At the PBEsol on r²SCAN+rVV10 geometries level, RP Sr$_3$Ti$_2$O$_7$ (stress-free, space group I4/mmm, the ideal Ruddlesden-Popper cell's axes a ≤ b) (remark: not checked against measurements) shows a ⟨Z*$_{aa}$⟩ of Sr of 2.44 e, an average Sr Born charge Z* parallel to b of 2.44 e, a Born effective charge along c averaged over all Sr ions of 2.68 e, a ⟨Z*$_{aa}$⟩ of Ti of 7.08 e, an average Ti Born charge Z* parallel to b of 7.08 e and a Born effective charge along c averaged over all Ti ions of 5.84 e. According to PBEsol on r²SCAN+rVV10 geometries, perovskite SrTiO3 with 1 Al for Ti and 1 Nb for Ti in 8 formula units (lowest arrangement found, stress-free, space group Pm, pseudocubic axes a ≤ b ≤ c) (remark: not checked against measurements) has a ⟨Z*$_{aa}$⟩ of Sr of 2.54 e, an average Sr Born charge Z* parallel to b of 2.53 e, a Born effective charge along c averaged over all Sr ions of 2.59 e, a ⟨Z*$_{aa}$⟩ of Ti of 6.76 e, an average Ti Born charge Z* parallel to b of 6.75 e and a Born effective charge along c averaged over all Ti ions of 7.23 e. According to PBEsol on r²SCAN+rVV10 geometries, Ruddlesden-Popper Sr3Ti2O7 with 2 Sn for Ti in 2 formula units (lowest arrangement found, stress-free, space group P21/m, the ideal Ruddlesden-Popper cell's axes a ≤ b) (remark: not checked against measurements) has a ⟨Z*$_{aa}$⟩ of Sr of 2.45 e, an average Sr Born charge Z* parallel to b of 2.45 e, a Born effective charge along c averaged over all Sr ions of 2.64 e, a ⟨Z*$_{aa}$⟩ of Sn of 5.00 e, an average Sn Born charge Z* parallel to b of 5.00 e and a Born effective charge along c averaged over all Sn ions of 4.17 e. According to PBEsol on r²SCAN+rVV10 geometries, Sr$_4$Ti$_3$O$_{10}$ in the Ruddlesden-Popper structure with aluminum and niobium dopants on titanium sites (1 Al and 1 Nb in 2 formula units) (lowest arrangement found, stress-free, space group Cmmm, the ideal Ruddlesden-Popper cell's axes a ≤ b) (remark: not checked against measurements) has a ⟨Z*$_{aa}$⟩ of Sr of 2.47 e, an average Sr Born charge Z* parallel to b of 2.47 e, a Born effective charge along c averaged over all Sr ions of 2.65 e, a ⟨Z*$_{aa}$⟩ of Ti of 7.07 e, an average Ti Born charge Z* parallel to b of 7.07 e and a Born effective charge along c averaged over all Ti ions of 5.52 e. At the PBEsol on r²SCAN+rVV10 geometries level, perovskite-phase SrTiO$_3$ ((001) film clamped to the lattice of SrVO3, space group I4cm, pseudocubic axes a ≤ b) (remark: not checked against measurements) shows a ⟨Z*$_{aa}$⟩ of Sr of 2.50 e, an average Sr Born charge Z* parallel to b of 2.50 e, a Born effective charge along c averaged over all Sr ions of 2.63 e, a ⟨Z*$_{aa}$⟩ of Ti of 7.22 e, an average Ti Born charge Z* parallel to b of 7.22 e and a Born effective charge along c averaged over all Ti ions of 6.14 e. At the PBEsol on r²SCAN+rVV10 geometries level, Sr$_3$Ti$_2$O$_7$ in the Ruddlesden-Popper structure with lanthanum and sodium dopants on strontium sites (1 La and 1 Na in 2 formula units) (lowest arrangement found, stress-free, space group P1, the ideal Ruddlesden-Popper cell's axes a ≤ b) (remark: not checked against measurements) shows a ⟨Z*$_{aa}$⟩ of Sr of 2.41 e, an average Sr Born charge Z* parallel to b of 2.44 e, a Born effective charge along c averaged over all Sr ions of 2.82 e, a ⟨Z*$_{aa}$⟩ of La of 4.29 e, an average La Born charge Z* parallel to b of 4.21 e and a Born effective charge along c averaged over all La ions of 3.56 e. At the PBEsol on r²SCAN+rVV10 geometries level, perovskite-phase SrTiO$_3$ ((110) film at -2% biaxial strain, space group Imm2, pseudocubic axes a ≤ b) (remark: not checked against measurements) shows a ⟨Z*$_{aa}$⟩ of Sr of 2.55 e, an average Sr Born charge Z* parallel to b of 2.55 e, a Born effective charge along c averaged over all Sr ions of 2.51 e, a ⟨Z*$_{aa}$⟩ of Ti of 7.20 e, an average Ti Born charge Z* parallel to b of 7.20 e and a Born effective charge along c averaged over all Ti ions of 7.38 e. According to PBEsol on r²SCAN+rVV10 geometries, perovskite SrTiO$_3$ with 3 Ti replaced by Sn in a supercell of 8 formula units (one quasi-random cell, stress-free, space group P1, pseudocubic axes a ≤ b ≤ c) (remark: not checked against measurements) has a ⟨Z*$_{aa}$⟩ of Sr of 2.51 e, an average Sr Born charge Z* parallel to b of 2.51 e, a Born effective charge along c averaged over all Sr ions of 2.60 e, a ⟨Z*$_{aa}$⟩ of Sn of 4.52 e, an average Sn Born charge Z* parallel to b of 4.52 e and a Born effective charge along c averaged over all Sn ions of 5.16 e. At the PBEsol on r²SCAN+rVV10 geometries level, Ruddlesden-Popper Sr$_4$Ti$_3$O$_{10}$ with Ti-site Sn substitution (x = 1/2 per formula unit) (stress-free, space group C2/m, the ideal Ruddlesden-Popper cell's axes a ≤ b) (remark: not checked against measurements) shows a ⟨Z*$_{aa}$⟩ of Sr of 2.45 e, an average Sr Born charge Z* parallel to b of 2.46 e, a Born effective charge along c averaged over all Sr ions of 2.68 e, a ⟨Z*$_{aa}$⟩ of Ti of 6.83 e, an average Ti Born charge Z* parallel to b of 6.84 e and a Born effective charge along c averaged over all Ti ions of 5.97 e. At the PBEsol on r²SCAN+rVV10 geometries level, a perovskite SrTiO$_3$/CaHfO$_3$ (111) superlattice (3 and 1 cation planes in turn, stress-free, space group R3, pseudocubic axes a ≤ b ≤ c) (remark: not checked against measurements) shows a ⟨Z*$_{aa}$⟩ of Sr of 2.51 e, an average Sr Born charge Z* parallel to b of 2.51 e, a Born effective charge along c averaged over all Sr ions of 2.51 e, a ⟨Z*$_{aa}$⟩ of Ca of 2.50 e, an average Ca Born charge Z* parallel to b of 2.50 e and a Born effective charge along c averaged over all Ca ions of 2.50 e. According to PBEsol on r²SCAN+rVV10 geometries, Ruddlesden-Popper Sr2TiO4 with 1 Hf for Ti in 4 formula units (stress-free, space group P4/m, the ideal Ruddlesden-Popper cell's axes a ≤ b) (remark: not checked against measurements) has a ⟨Z*$_{aa}$⟩ of Sr of 2.37 e, an average Sr Born charge Z* parallel to b of 2.37 e, a Born effective charge along c averaged over all Sr ions of 2.73 e, a ⟨Z*$_{aa}$⟩ of Hf of 6.33 e, an average Hf Born charge Z* parallel to b of 6.33 e and a Born effective charge along c averaged over all Hf ions of 4.93 e. At the PBEsol on r²SCAN+rVV10 geometries level, perovskite SrTiO3 with 1 Ce for Ti in 4 formula units (stress-free, space group P1, pseudocubic axes a ≤ b ≤ c) (remark: not checked against measurements) shows a ⟨Z*$_{aa}$⟩ of Sr of 2.50 e, an average Sr Born charge Z* parallel to b of 2.50 e, a Born effective charge along c averaged over all Sr ions of 2.60 e, a ⟨Z*$_{aa}$⟩ of Ce of 5.83 e, an average Ce Born charge Z* parallel to b of 5.83 e and a Born effective charge along c averaged over all Ce ions of 5.70 e. According to PBEsol on r²SCAN+rVV10 geometries, perovskite SrTiO$_3$ with 4 Sr replaced by Ca in a supercell of 8 formula units (one quasi-random cell, stress-free, space group Pmm2, pseudocubic axes a ≤ b ≤ c) (remark: not checked against measurements) has a ⟨Z*$_{aa}$⟩ of Sr of 2.47 e, an average Sr Born charge Z* parallel to b of 2.54 e, a Born effective charge along c averaged over all Sr ions of 2.67 e, a ⟨Z*$_{aa}$⟩ of Ca of 2.58 e, an average Ca Born charge Z* parallel to b of 2.52 e and a Born effective charge along c averaged over all Ca ions of 2.49 e. According to PBEsol on r²SCAN+rVV10 geometries, perovskite SrTiO3 with 1 Zn for Ti and 2 Ta for Ti in 8 formula units (lowest arrangement found, stress-free, space group P1, pseudocubic axes a ≤ b ≤ c) (remark: not checked against measurements; its symmetry isn't settled) has a ⟨Z*$_{aa}$⟩ of Sr of 2.54 e, an average Sr Born charge Z* parallel to b of 2.54 e, a Born effective charge along c averaged over all Sr ions of 2.64 e, a ⟨Z*$_{aa}$⟩ of Ti of 6.61 e, an average Ti Born charge Z* parallel to b of 6.62 e and a Born effective charge along c averaged over all Ti ions of 6.44 e. At the PBEsol on r²SCAN+rVV10 geometries level, perovskite SrTiO3 ((111) film clamped to the lattice of SrNbO3, space group Cc, pseudocubic axes a ≤ b ≤ c) (remark: not checked against measurements) shows a ⟨Z*$_{aa}$⟩ of Sr of 2.56 e, an average Sr Born charge Z* parallel to b of 2.56 e, a Born effective charge along c averaged over all Sr ions of 2.56 e, a ⟨Z*$_{aa}$⟩ of Ti of 6.21 e, an average Ti Born charge Z* parallel to b of 6.38 e and a Born effective charge along c averaged over all Ti ions of 6.40 e. At the PBEsol on r²SCAN+rVV10 geometries level, perovskite SrTiO3 with 1 Ga for Ti and 1 Ta for Ti in 4 formula units (lowest arrangement found, stress-free, space group P4, pseudocubic axes a ≤ b ≤ c) (remark: not checked against measurements) shows a ⟨Z*$_{aa}$⟩ of Sr of 2.53 e, an average Sr Born charge Z* parallel to b of 2.53 e, a Born effective charge along c averaged over all Sr ions of 2.64 e, a ⟨Z*$_{aa}$⟩ of Ta of 8.02 e, an average Ta Born charge Z* parallel to b of 8.02 e and a Born effective charge along c averaged over all Ta ions of 6.40 e. According to PBEsol on r²SCAN+rVV10 geometries, perovskite SrTiO3 with 1 Hf for Ti in 4 formula units ((001) film clamped to the lattice of SrMoO3, space group P1, pseudocubic axes a ≤ b) (remark: not checked against measurements; for one orientation of the dopants) has a ⟨Z*$_{aa}$⟩ of Sr of 2.53 e, an average Sr Born charge Z* parallel to b of 2.53 e, a Born effective charge along c averaged over all Sr ions of 2.57 e, a ⟨Z*$_{aa}$⟩ of Hf of 6.37 e, an average Hf Born charge Z* parallel to b of 6.39 e and a Born effective charge along c averaged over all Hf ions of 6.47 e. According to PBEsol on r²SCAN+rVV10 geometries, perovskite SrHfO3 with 1 Al for Hf and 1 interstitial H in 8 formula units (lowest arrangement found, stress-free, space group P1, pseudocubic axes a ≤ b ≤ c) (remark: not checked against measurements) has a ⟨Z*$_{aa}$⟩ of Sr of 2.50 e, an average Sr Born charge Z* parallel to b of 2.54 e, a Born effective charge along c averaged over all Sr ions of 2.56 e, a ⟨Z*$_{aa}$⟩ of Hf of 5.69 e, an average Hf Born charge Z* parallel to b of 5.30 e and a Born effective charge along c averaged over all Hf ions of 5.65 e. At the PBEsol on r²SCAN+rVV10 geometries level, perovskite SrTiO$_3$ with 4 Ti replaced by Sn in a supercell of 8 formula units (one quasi-random cell, stress-free, space group Cc, pseudocubic axes a ≤ b ≤ c) (remark: not checked against measurements) shows a ⟨Z*$_{aa}$⟩ of Sr of 2.49 e, an average Sr Born charge Z* parallel to b of 2.58 e, a Born effective charge along c averaged over all Sr ions of 2.58 e, a ⟨Z*$_{aa}$⟩ of Ti of 6.35 e, an average Ti Born charge Z* parallel to b of 6.10 e and a Born effective charge along c averaged over all Ti ions of 6.10 e.